DFT results

compound; system; theory; remark; isotropic ⁵⁷Fe hyperfine coupling constant A_iso [MHz]; axial component T of the ⁵⁷Fe hyperfine tensor (A∥ = a_iso + 2T) [MHz]
beta-SiC; point defect Fe_Si, 3C polytype, charge +2, spin 1, about Td symmetry, nucleus: Fe with 4 C at 1.91 Å, part of the defect and with the most spin; r2SCAN on HSE06 geometries; "transition-metal guests' couplings missed their lab check; may be spin-contaminated; the orbital term is left out, and may be large"; -2.80; 0.00